Calculated properties

Q: What does HSE06 hybrid DFT give for the Mg_Si-B_Si associate in 4H-SiC (4H polytype, charge 0, spin 3/2, on the quasi-cubic site of Si and the quasi-cubic site of Si, about C1 symmetry, nucleus: Si with 4 C at 1.85 to 1.88 Å, 5.08 Å from the atom with the most spin) (remark: the ground state is unsure; the isotropic part lacks core polarization)?
A: The ²⁹Si principal hyperfine coupling constant (smallest in magnitude) is 9.42 MHz, the intermediate-magnitude principal value of the ²⁹Si hyperfine tensor is 10.2 MHz and the largest-magnitude principal value of the ²⁹Si hyperfine tensor is 10.7 MHz.